Calculated properties

CCH|Ge1Si1|H at +0.5% strain with 11×10¹² electrons per cm² was studied in Quantum ESPRESSO (PBE, charged gate), where its Stark shift of the gap equals 49 meV. A (111)-oriented surface of Pd7Sb (Fm-3m) was studied in RPBE, where its energy of CH4's fragments side by side in RPBE equals 0.62 eV.